Computed values

## lutetium and niobium co-doped ZrO2, monoclinic P21/c polymorph, 3.12% and 3.12% of cation sites respectively, stress-free, Zr30LuNbO64 SQS supercell, one configuration
HSE06 results
remark: not checked against measurements
shortest axis of the pseudocubic unit cell: 5.151 Å
middle pseudocubic lattice parameter: 5.196 Å
long-axis lattice parameter of the pseudocubic cell: 5.326 Å

## t-Hf0.5Zr0.5O2 (space group P42/nmc) with 6.25% Sc on cation sites, 1.56% compensating V_O and 3.12% uncompensated V_O, each per O site, stress-free, Hf15Zr15Sc2O61 SQS supercell, one configuration
PBEsol results
remark: not checked against measurements; the tetragonal cell is distorted, and is tetragonal only on average
shortest axis of the pseudocubic unit cell: 5.059 Å
middle pseudocubic lattice parameter: 5.060 Å
long-axis lattice parameter of the pseudocubic cell: 5.141 Å

## orthorhombic Pbca (antipolar) HfO2 doped with Si at a 6.25% cation-site fraction and made O-deficient by uncompensated vacancies on 3.12% of O sites, stress-free, Hf30Si2O62 SQS supercell, one configuration
r2SCAN results
remark: not checked against measurements
shortest axis of the pseudocubic unit cell: 4.985 Å
middle pseudocubic lattice parameter: 5.066 Å
long-axis lattice parameter of the pseudocubic cell: 5.208 Å

## antimony-doped ZrO2, monoclinic P21/c polymorph, 18.8% cation-site substitution, 4.69% of O sites vacant as compensation, stress-free, Zr26Sb6O61 SQS supercell, one configuration
LDA results
remark: not checked against measurements
shortest axis of the pseudocubic unit cell: 5.155 Å
middle pseudocubic lattice parameter: 5.165 Å
long-axis lattice parameter of the pseudocubic cell: 5.344 Å

## silicon-doped tetragonal-phase Hf0.5Zr0.5O2 (P42/nmc), doping level 6.25% of cation sites, in-plane lattice fixed to the polar phase's (111) plane at +3% biaxial strain, most stable orientation of this phase, one Hf15Zr15Si2O64 special quasirandom structure
PBEsol results
remark: not checked against measurements; the tetragonal cell is distorted, and is tetragonal only on average
shortest axis of the pseudocubic unit cell: 5.062 Å
middle pseudocubic lattice parameter: 5.154 Å
long-axis lattice parameter of the pseudocubic cell: 5.220 Å

## zinc-doped Hf0.5Zr0.5O2, monoclinic P21/c polymorph, 6.25% cation-site substitution, 3.12% of O sites vacant as compensation, stress-free, Hf15Zr15Zn2O62 SQS supercell, one configuration
r2SCAN+rVV10 results
remark: not checked against measurements
shortest axis of the pseudocubic unit cell: 5.120 Å
middle pseudocubic lattice parameter: 5.185 Å
long-axis lattice parameter of the pseudocubic cell: 5.279 Å

## indium and tantalum co-doped Hf0.5Zr0.5O2, monoclinic P21/c polymorph, 6.25% and 6.25% of cation sites respectively, stress-free, Hf14Zr14In2Ta2O64 SQS supercell, one configuration
HSE06 results
remark: not checked against measurements
shortest axis of the pseudocubic unit cell: 5.134 Å
middle pseudocubic lattice parameter: 5.177 Å
long-axis lattice parameter of the pseudocubic cell: 5.313 Å

## P21/c HfO2 with 3.12% of the cations replaced by Ti, stress-free, Hf31TiO64 SQS supercell, one configuration
HSE06 results
remark: not checked against measurements
shortest axis of the pseudocubic unit cell: 5.118 Å
middle pseudocubic lattice parameter: 5.164 Å
long-axis lattice parameter of the pseudocubic cell: 5.298 Å

## aluminum and tantalum co-doped Hf0.5Zr0.5O2, monoclinic P21/c polymorph, 3.12% and 3.12% of cation sites respectively, stress-free, Hf15Zr15AlTaO64 SQS supercell, one configuration
LDA results
remark: not checked against measurements
shortest axis of the pseudocubic unit cell: 5.051 Å
middle pseudocubic lattice parameter: 5.137 Å
long-axis lattice parameter of the pseudocubic cell: 5.224 Å

## antipolar o-ZrO2 (Pbca) with 6.25% Sc cation substitution compensated by 1.56% vacancies on the O sublattice, in-plane lattice fixed to the polar phase's (111) plane at +1% biaxial strain, most stable orientation of this phase, one Zr30Sc2O63 special quasirandom structure
r2SCAN results
remark: not checked against measurements
shortest axis of the pseudocubic unit cell: 5.071 Å
middle pseudocubic lattice parameter: 5.136 Å
long-axis lattice parameter of the pseudocubic cell: 5.281 Å

## polar o-HfO2 with 3.12% of the cations replaced by Sr and 1.56% of the O sites left vacant as compensation, in-plane lattice fixed to the polar phase's (111) plane at +1% biaxial strain, most stable orientation of this phase, one Hf31SrO63 special quasirandom structure
LDA results
remark: not checked against measurements
shortest axis of the pseudocubic unit cell: 5.003 Å
middle pseudocubic lattice parameter: 5.035 Å
long-axis lattice parameter of the pseudocubic cell: 5.214 Å

## monoclinic (P21/c) ZrO2, clamped to the polar phase's (101) plane at -2% biaxial strain, in its own lowest orientation
r2SCAN+rVV10 results
remark: not checked against measurements; the monoclinic phase is strongly distorted
shortest axis of the pseudocubic unit cell: 4.960 Å
middle pseudocubic lattice parameter: 5.210 Å
long-axis lattice parameter of the pseudocubic cell: 5.480 Å